Within DFT (r2SCAN), cubic Nb3W (111) (Fm-3m) is found to have a work function of 3.83 eV.
Within DFT (r2SCAN), hexagonal Hf3B4Se (0001) (P-6m2) is found to have a work function of 5.12 eV.
trigonal LiPdGa (10-10) (P-3m1) was studied in DFT (r2SCAN), where its work function equals 2.78 eV.
Within r2SCAN+rVV10, trigonal SnSb2 (0001) (P-3m1) is found to have a work function of 4.92 eV.